Calculated properties

r²SCAN+rVV10 gives the reaction [C4H11O3Si]* + Ru(tmm)(CO)3 → [C4H11O3Si]Ru(tmm)(CO)2* + CO (Ru(tmm)(CO)3 = tricarbonyl(trimethylenemethane)ruthenium) at a full inhibitor layer of butyltrihydroxysilane (bound by Si(nBu)(OH)3 → SiC4H11O3* + H*; 2.8 per nm²) on methylated amorphous SiO2 with 2.8 Si-CH3/nm² and 1.4 OH/nm² (model of SiOCH) (1.45 nm² cell) (remark: an unconfirmed saddle; one patch of a glass that a learned potential made; the slab may have a lower form) a reacting Ru–O bond distance at the saddle point of 2.74 Å and a reacting Ru–C bond distance at the saddle point of 2.73 Å.